The neutral O interstitial (Oᵢ) in calcium platinum phosphide CaPtP (P2₁3) (24-atom supercell, elemental reference states) was studied in HSE06 hybrid DFT (remark: doubtful: it includes the strain energy of another functional's geometry), where its defect formation energy equals -2.7 eV. Within optB88-vdW, a neutral La vacancy (10-fold site) in La4B2N5 (C2/m) (33-atom cell, from the pure elements) (remark: doubtful: it includes the strain energy of another functional's geometry) is found to have a defect formation energy of 5.1 eV. A neutral Ga-on-Li antisite defect (Ga_Li) (site 2 of 2) in lithium indium gallium telluride Li₂InGaTe₄ (I-4) (40-atom supercell, elemental reference states) was studied in DFT (PBEsol), where its defect formation energy equals 2.4 eV. A neutral Mn vacancy in V6MnIn (Pm-3) (32-atom cell, from the pure elements) was studied in r2SCAN meta-GGA, where its defect formation energy equals 3.0 eV. A neutral vacancy on the Sm sublattice (V_Sm) in samarium cobalt silicide SmCoSi₃ (Fmm2) (30-atom supercell, elemental reference states) was studied in PET-OMat-S (machine-learned potential), where its defect formation energy equals 3.9 eV. A neutral Ba interstitial in BaPtPdIn2 (P4/nmm) (30-atom cell, from the pure elements) was studied in r²SCAN+SOC (remark: doubtful: it includes the strain energy of another functional's geometry), where its defect formation energy equals 2.2 eV. A neutral Ir-on-Zr antisite in BaZrIr (P4/nmm) (24-atom cell, from the pure elements) was studied in r2SCAN meta-GGA, where its defect formation energy equals 1.4 eV. Within DFT (PBEsol), a neutral vacancy on the Ir sublattice (V_Ir) in intermetallic IrCu₂Al₄ (Cmmm) (28-atom supercell, elemental reference states) (remark: doubtful) is found to have a defect formation energy of 3.1 eV. A neutral vacancy on the Rh sublattice (V_Rh) in magnesium rhodium silicide Mg₂Rh₂Si (P4/mbm) (40-atom supercell, elemental reference states) was studied in optB88-vdW (remark: doubtful: it includes the strain energy of another functional's geometry), where its defect formation energy equals 1.9 eV. Within BLYP+D3, a neutral vacancy on the O sublattice (V_O) (site 2 of 6) in ZnCdSiO₄ (Cm) (28-atom supercell, elemental reference states) (remark: doubtful: it includes the strain energy of another functional's geometry) is found to have a defect formation energy of 4.8 eV. A neutral Ga-on-Al antisite defect (Ga_Al) in AlGa₃Se₂S₂ (P3m1) (32-atom supercell, elemental reference states) was studied in r²SCAN+D4 (remark: doubtful: it includes the strain energy of another functional's geometry), where its defect formation energy equals 0.5 eV. Within vdW-DF-C09, a neutral Zr vacancy in ZrPtS3Te (P3m1) (24-atom cell, from the pure elements) (remark: doubtful: it includes the strain energy of another functional's geometry) is found to have a defect formation energy of 7.9 eV. A neutral Fe vacancy (next to 8 Co) in Fe5Co4Ni (P4/m) (30-atom cell, from the pure elements) was studied in SOGGA (remark: doubtful: it includes the strain energy of another functional's geometry), where its defect formation energy equals 2.0 eV. Within HSE06 hybrid DFT, a neutral Al-on-Ga antisite defect (Al_Ga) in intermetallic Sr₅Ga₂Al₃Sn (P-6m2) (33-atom supercell, elemental reference states) (remark: doubtful: it includes the strain energy of another functional's geometry) is found to have a defect formation energy of 0.5 eV. A neutral Sc-on-Al antisite defect (Sc_Al) (8-fold site) in intermetallic Sc₄MoAl₃ (I4/mmm) (32-atom supercell, elemental reference states) was studied in HSE06 hybrid DFT (remark: doubtful: it includes the strain energy of another functional's geometry), where its defect formation energy equals 1.9 eV. Within DFT (PBEsol), a neutral native Co interstitial (Coᵢ) in intermetallic CoAl₂ (P4/mmm) (Al-rich case, periodic cell with 24 atoms) is found to have a defect formation energy of 0.4 eV.